| Crystal | Space group | System | Theory | Remark | Result |
|---|---|---|---|---|---|
| TmPd6CuSb | F-43m | - | r2SCAN | 4f moments left out | net magnetic moment 0.0 μB/atom |
| sulvanite-type copper tantalum sulfide | - | - | r2SCAN+rVV10 | - | volume 20 Å³/atom |
| KLi3Te2 | P4/nmm | - | DD-r2SCANH with spin-orbit coupling | - | excess of the least direct gap over the band gap by DD-r2SCANH 0.00 eV |
| CsGaO2 | I-42d | - | PBEsol | - | formation energy -1.8 eV/atom |
| LiHgMoO<sub>4</sub> | P-1 | - | PBEsol | - | volume 15 Å³/atom |
| Mo2O3 | R-3c | element: Mo | PBEsol+U+V | - | mean U by linear response 4.56 eV; mean V to the ligands by linear response 0.95 eV; d share of the valence-band top by PBEsol+U+V 63 % |
| SbCN<sub>3</sub> | R-3c | - | PBE0 | - | computed least direct gap 3.28 eV; density 6.14 g/cm³; energy above competing phases 418 meV/atom |
| Zr<sub>3</sub>NiPd<sub>2</sub> | Cmcm | - | r2SCAN | - | density 8.28 g/cm³; energy above competing phases 9 meV/atom; cohesive energy 5.58 eV/atom; states at Fermi level 0.55 per eV per atom |
| SrAg<sub>2</sub>Zn<sub>2</sub> | I4/mmm | - | r2SCAN | - | spin polarisation of the current, negative for the minority spin 0.0 % |
| NdCuSi | P6<sub>3</sub>/mmc | - | PBE | - | density 6.39 g/cm³; energy above competing phases -65 meV/atom; states at Fermi level 0.51 per eV per atom |
| CeU<sub>2</sub>O<sub>7</sub> | Imm2 | - | r2SCAN+U | - | density 9.63 g/cm³; energy above competing phases 162 meV/atom |
| La<sub>2</sub>CdSnO<sub>6</sub> | R3 | - | r2SCAN | - | net magnetic moment 0.0 μB/atom |